DFT results

Formula, Space group, Case, Theory, Remark, Effective mass of electrons [m_e]
rhombohedral InGaO3, "R32, #155", biaxially strained by -2.25% in the (0001) plane, PBE+D3(BJ), -, 0.18
trigonal HfSnSSe3, "P3m1, #156", -, PBE+D3(BJ), -, 0.39
monoclinic SnPbSSe, "Pm, #6", -0.75% uniaxial deformation along [010], DFT-LDA, -, 0.13
trigonal Hf2TiS6, "P-3m1, #164", biaxially strained by +1.6% in the (0001) plane, optB88-vdW, doubtful, 1.04
ScInO3, R32, -, GGA-PBEsol, -, 0.34
monoclinic CdSnO3, "C2/m, #12", biaxially strained by -2% in the (001) plane, r²SCAN, -, 0.20
monoclinic ordered In0.5Ga0.5AlO3, "Cm, #8", -, WC, -, 0.29
tetragonal NaInW2O8, "I-4, #82", -, r²SCAN, -, 0.87
orthorhombic Sc2YInN4, "Pmm2, #25", -, GGA-PBE, -, 0.27
rhombohedral ordered Sn0.2Si0.8C, "R3m, #160", strained +4.5% in shear between [1-100] and [0001], LAK, -, 0.41
orthorhombic In2YAlN4, "Ama2, #40", -, r²SCAN, -, 0.16
trigonal ordered In0.25Ga0.75Se0.75S0.25, "P3m1, #156", +1.5% uniaxial deformation along [0001], DFT-LDA, -, 0.11
beta-TaNO, "P21/c, #14", +1% uniaxial deformation along [100], GGA-PBE, -, 0.93
monoclinic ScBiO3, "Cm, #8", -, GGA-PBE, -, 0.45
orthorhombic SrPbTi2O6, "Pmm2, #25", biaxially strained by -0.75% in the (010) plane, GGA-PBE, doubtful, 0.65
tetragonal ordered BaHf0.5Zr0.5O3, "P4/mmm, #123", -, GGA-PBEsol, -, 0.48
trigonal CuScNF, "P3m1, #156", -, BLYP, -, 0.63
tetragonal HgSWO6, "P-421m, #113", -, GGA-PBE, doubtful, 1.84
cubic Sr3PCl3, "Pm-3m, #221", -, GGA-PBE, -, 0.43
trigonal Mg2ZnO3, "P-3m1, #164", -, revPBE+D3(BJ), -, 0.31
orthorhombic BiSeI, "Pnma, #62", +0.8% uniaxial deformation along [010], PBE+D3(BJ), -, 0.27
monoclinic ordered Sn0.25Si0.75O2, "C2, #5", biaxially strained by -2.4% in the (001) plane, revPBE+D3(BJ), -, 0.79
trigonal Li2ZrF6, -, biaxially strained by -1% in the (0001) plane, DFT-LDA, doubtful, 4.28
SrPbHfTiO6, I-4, +1% biaxial strain in the (100) plane, GGA-PBE, -, 0.87
tetragonal SnF4, "I4/mmm, #139", biaxially strained by -0.8% in the (001) plane, rev-vdW-DF2, -, 0.58
trigonal ordered Cs0.5Li1.5S, "P-3m1, #164", "+2% equibiaxial strain in (0001), other strain components zero", GGA-PBE, -, 0.45
orthorhombic YScAl2N4, "Pmm2, #25", biaxially strained by -2% in the (001) plane, DFT-LDA, doubtful, 0.33
Pb3TaPO8, R3m, -, vdW-DF-cx, -, 0.64
ScTaO4, P-4m2, -, RPBE, doubtful, 0.71
monoclinic ordered InGa0.5Al0.5O3, "Cm, #8", biaxially strained by +1% in the (001) plane, r²SCAN, -, 0.25
monoclinic ordered In0.25Al0.75N, "Cm, #8", -1% uniaxial deformation along [001], PBE+D3(BJ), -, 0.25
orthorhombic LiCdPO4, "Pnma, #62", -1.5% uniaxial deformation along [100], GGA-PBEsol, -, 0.44